Within DFT (r2SCAN), SrMgZnF6 in P312 (remark: doubtful: it includes the strain energy of another functional's geometry) is found to have an excess enthalpy over a mechanical mixture of P-31m SrZn2F6 and P-31m SrMg2F6 of 0.658 meV atom⁻¹.